{"formula": "Mo6PtAl", "sg": "#200", "case": "Au at the Pt position, 1 out of 4", "xc": "DFT-r2SCAN", "average DOS within approximately ±0.4 eV of the Fermi level [states/eV per atom]": 0.619}
{"formula": "ditantalum silicide", "sg": "#140", "xc": "LAK", "average DOS within approximately ±0.4 eV of the Fermi level [states/eV per atom]": 0.502}
{"formula": "CuSn3O4", "sg": "#99", "case": "Ga at the Sn position (site 3 of 3), 1 out of 12", "xc": "rev-vdW-DF2", "average DOS within approximately ±0.4 eV of the Fermi level [states/eV per atom]": 0.122}
{"formula": "Ti3Te2SSe3", "case": "free-standing 2D crystal", "xc": "DFT (LDA)", "average DOS within approximately ±0.4 eV of the Fermi level [states/eV per atom]": 0.419}
{"formula": "TiAg3", "sg": "Pm-3m", "case": "Hf substituting for Ti, 25% Hf", "xc": "DFT-PBE", "average DOS within approximately ±0.4 eV of the Fermi level [states/eV per atom]": 1.538, "total spin moment per cell [μB]": 0.022, "largest single-site spin moment (m_max) [μB]": 0.006, "spin polarization around the Fermi energy [%]": 37.04}
{"formula": "Li9Al4", "sg": "#2", "xc": "PW91", "average DOS within approximately ±0.4 eV of the Fermi level [states/eV per atom]": 0.247}
{"formula": "TiVSi4", "sg": "#13", "xc": "DFT (LDA)", "average DOS within approximately ±0.4 eV of the Fermi level [states/eV per atom]": 0.374}
{"formula": "TaNbC", "sg": "#8", "xc": "SCAN", "average DOS within approximately ±0.4 eV of the Fermi level [states/eV per atom]": 0.391}
{"formula": "TiMo3N4", "sg": "#187", "case": "neutral Ti vacancy defect, 32-atom simulation cell", "xc": "RPBE", "average DOS within approximately ±0.4 eV of the Fermi level [states/eV per atom]": 0.407}
{"formula": "PdTeSe", "sg": "#156", "case": "S at the Se position, 1 out of 9", "xc": "DFT-PBE", "average DOS within approximately ±0.4 eV of the Fermi level [states/eV per atom]": 0.431}
{"formula": "TaWS2Se2", "sg": "#156", "xc": "r2SCAN+rVV10", "average DOS within approximately ±0.4 eV of the Fermi level [states/eV per atom]": 0.335}
{"formula": "ordered Ta0.25Nb0.75N", "sg": "#187", "case": "W at the Ta position, 1 out of 4", "xc": "DFT (LDA)", "average DOS within approximately ±0.4 eV of the Fermi level [states/eV per atom]": 0.096}
{"formula": "Fe2Pt3Ni3", "sg": "#25", "case": "neutral Fe vacancy defect (site 1 of 2), 32-atom simulation cell", "xc": "DFT-PBEsol", "average DOS within approximately ±0.4 eV of the Fermi level [states/eV per atom]": 0.899, "spin polarization around the Fermi energy [%]": -38.17, "total spin moment per cell [μB]": 34.41, "largest single-site spin moment (m_max) [μB]": 3.045}
{"formula": "Hf3Zr4ON6", "sg": "#1", "case": "large pair separation", "xc": "optB88-vdW", "average DOS within approximately ±0.4 eV of the Fermi level [states/eV per atom]": 0.328}
{"formula": "LaCu2", "sg": "#191", "case": "Y at the La position, 1 out of 12", "xc": "DFT-PBEsol", "average DOS within approximately ±0.4 eV of the Fermi level [states/eV per atom]": 0.651}
{"formula": "Ca2Si3B", "sg": "#155", "xc": "DFT-PBEsol", "average DOS within approximately ±0.4 eV of the Fermi level [states/eV per atom]": 0.283}
{"formula": "BaCaPd4As4", "sg": "#139", "xc": "DFT-PBEsol", "average DOS within approximately ±0.4 eV of the Fermi level [states/eV per atom]": 0.435, "ΔE_mix vs. P4/mmm BaPd2As2 and P4/mmm CaPd2As2 [meV/atom]": 16.74}
{"formula": "TaW", "sg": "#221", "xc": "BLYP", "average DOS within approximately ±0.4 eV of the Fermi level [states/eV per atom]": 0.710}
{"formula": "Ti2PtNiSi2", "sg": "#31", "case": "neutral Pt vacancy defect, 24-atom simulation cell", "xc": "DFT-PBEsol", "average DOS within approximately ±0.4 eV of the Fermi level [states/eV per atom]": 0.588}
{"formula": "SnSi2Ge3", "sg": "P3m1", "case": "neutral Si vacancy (site 2 of 2), 24-atom cell", "xc": "DFT-r2SCAN", "average DOS within approximately ±0.4 eV of the Fermi level [states/eV per atom]": 0.216}
{"formula": "linnaeite (tricobalt tetrasulfide)", "xc": "WC", "average DOS within approximately ±0.4 eV of the Fermi level [states/eV per atom]": 0.655}
{"formula": "AgInSe2", "sg": "P4/nmm", "xc": "DFT-PBEsol", "average DOS within approximately ±0.4 eV of the Fermi level [states/eV per atom]": 0.301}
{"formula": "Hf3TiN4", "sg": "Pm-3m", "xc": "LAK", "average DOS within approximately ±0.4 eV of the Fermi level [states/eV per atom]": 0.349}
{"formula": "TaNbN2", "sg": "Pmm2", "case": "C substituting for N (next to 2 Nb and 4 Ta), 25% C", "xc": "LAK", "average DOS within approximately ±0.4 eV of the Fermi level [states/eV per atom]": 0.332}
{"formula": "barium iron niobate", "sg": "#123", "case": "F at the O position (next to 2 Fe), F doping level: 8.33%", "xc": "DFT-PBEsol", "remark": "not the ground state", "average DOS within approximately ±0.4 eV of the Fermi level [states/eV per atom]": 0.254, "spin polarization around the Fermi energy [%]": -41.59, "total spin moment per cell [μB]": 7.874, "largest single-site spin moment (m_max) [μB]": 3.408}
{"formula": "TiPt3Si4", "sg": "#6", "case": "neutral Pt vacancy defect (site 1 of 3), 32-atom simulation cell", "xc": "DFT-r2SCAN", "average DOS within approximately ±0.4 eV of the Fermi level [states/eV per atom]": 0.424}
{"formula": "Ta3Nb3Ru2C4", "sg": "P-3m1", "xc": "DFT-r2SCAN", "average DOS within approximately ±0.4 eV of the Fermi level [states/eV per atom]": 0.510}
{"formula": "cubic Laves phase SrPt2", "case": "Pd at the Pt position, 1 out of 16", "xc": "DFT-PBE", "average DOS within approximately ±0.4 eV of the Fermi level [states/eV per atom]": 0.568}
{"formula": "LuSc3Os8", "sg": "P3m1", "xc": "DFT-r2SCAN", "average DOS within approximately ±0.4 eV of the Fermi level [states/eV per atom]": 0.846, "ΔE_mix vs. P63/mmc LuOs2 and P63/mmc ScOs2 [meV/atom]": 1.835}
{"formula": "Ge2SbGaTe5", "sg": "P3m1", "case": "neutral Ge-on-Ga antisite, 36-atom cell", "xc": "rev-vdW-DF2", "average DOS within approximately ±0.4 eV of the Fermi level [states/eV per atom]": 0.354}
{"formula": "Sb4As3Br3", "sg": "#2", "case": "Te at the Br position (next to 6 Sb), 1 out of 9", "xc": "DFT (LDA)", "average DOS within approximately ±0.4 eV of the Fermi level [states/eV per atom]": 0.259}
{"formula": "Ta2NbWAl12", "sg": "Pmmm", "case": "Cd substituting for Al (site 1 of 6), 1 in 24", "xc": "r2SCAN+SOC", "average DOS within approximately ±0.4 eV of the Fermi level [states/eV per atom]": 0.162}